Simulation summary

Within r²SCAN, a Fe substitutional on Mn (next to 3 Mn, 12 Ni and 1 Sc) in ScMn3Ni8 in P3m1 (1 out of 9) is found to have a substitution energy of 0.74 eV.

A neutral Sb vacancy defect in filled skutterudite Co4SnSb12 (34 atoms per supercell, pure elements as reference) was studied in HSE (remark: doubtful: it includes the strain energy of another functional's geometry), where its formation energy equals -0.99 eV.

Within GGA-PBEsol, a Re substitutional on Mn in WMn4Al in F-43m (1 out of 16) is found to have a lattice constant a of 6.621 Å, an average nearest-neighbor distance at the 6-coordinate dopant site of 2.407 Å and a lattice volume change on a per-atom basis of 2.267 %.

Within MACE-MPA-0 (machine-learned potential), a neutral K vacancy (6-fold site) in K3Cu2O4 in Cmcm (36-atom cell, from the pure elements) is found to have a formation energy of 1.68 eV.

Zr2NbBi in P4/mmm was studied in GGA-PBEsol, where its minimum optical phonon frequency ω_min at the Γ point (imaginary modes negative) equals 117.8 cm-1.

A 2D form of ErSeI in Pmmn (2-layer slab) was studied in rVV10 (remark: not the ground state), where its maximum spin magnetic moment on a single atom equals 2.781 Bohr magnetons.

Within LDA, a sheet of AlGeTe3 is found to have an ionization potential of 5.56 eV.

A N substitutional on O (3-fold site) in CaPt2AuO6 in C2/m (1 out of 18) was studied in r²SCAN, where its DOS near E_F (about ±0.4 eV) equals 0.209 states/eV per atom.

A neutral Ni vacancy (next to 8 Ni and 2 Si) in YNi11Si in C2/m (26-atom cell, from the pure elements) was studied in SOGGA (remark: doubtful: it includes the strain energy of another functional's geometry), where its formation energy equals 1.66 eV.

Within LDA, the (100) face of Cu2In2Sb in C2/m (8.6 Å thick) is found to have a DOS near E_F (about ±0.2 eV) of 0.500 states/eV per atom.

The (110) face of Pt2AuZn3 in P4/mmm (8.0 Å thick) was studied in BEEF-vdW, where its electron work function equals 4.93 eV.

Within r²SCAN, an In substitutional on Al in ZrRhAl2 in P4/mmm (1 out of 16) is found to have a lattice constant a of 3.028 Å, a c of 7.108 Å, an average nearest-neighbor distance at the 4-coordinate dopant site of 2.713 Å and a lattice volume change on a per-atom basis of 1.305 %.

The (110) surface of Li2CaBr4 in C2/m (8.1 Å film) was studied in r²SCAN, where its ionization potential equals 7.30 eV.

The (110) surface of Co3Pt4Cu in P4/mmm (5.7 Å film) was studied in HSE (remark: doubtful: the cells may be in different spin or electronic states, so their differences needn't come from the stated change), where its total magnetic moment per atom equals 1.07 Bohr magnetons per atom.

The (100) face of aluminium arsenate (AlAsO4) in Cmmm (12.0 Å thick) was studied in r²SCAN, where its surface formation energy equals 2.53 J m-2.

Within v2-sregTM, neutral interstitial Li in SmC3O6H3 in R3m (calculated in a cell of 26 atoms) is found to have a DOS near E_F (about ±0.4 eV) of 0.234 states/eV per atom, a spin polarisation of the electronic states near the Fermi level of 99.80 %, a total spin moment m_s of the cell of 11 Bohr magnetons and a maximum spin magnetic moment on a single atom of 5.244 Bohr magnetons.